Calculated properties

Within rev-vdW-DF2, Nb3SbTe3Se2 in Cm is found to have an energy of formation of -0.5 eV per atom.
Within HSE06+D3, Li2Ca5(CO3)6·2H2O in Pc is found to have an energy of formation of -2.1 eV per atom.
Sn10Sr7As12 in P2/m (element: Sn, temperature: 800, vacancies: 2) was studied in PET-MAD, by classical dynamics, where its activation energy of Sn's diffusion with 2% of its sites empty, in dynamics under a universal potential equals 0.83 eV.
Within r2SCAN, Pt2Si in I4/mmm is found to have an energy of formation of -0.8 eV per atom. As measured, it has a formation enthalpy of -0.737 eV/atom (298 K).
OsTeSe in P213 was studied in r2SCAN+rVV10, where its net moment equals 0.0 μB per atom.
a Sn2Ni(110) slab in Fm-3m (spin-paired calculation) was studied in r2SCAN, where its surface energy equals 0.7 J/m².
Bi2LuNa3Te6 in C2/m was studied in r2SCAN+rVV10, where its shear modulus equals 20 GPa and its Young's modulus equals 51 GPa.
Sc3Zr2Sn3 in P63/mcm was studied in r2SCAN, where its shear modulus equals 54 GPa and its Young's modulus equals 135 GPa.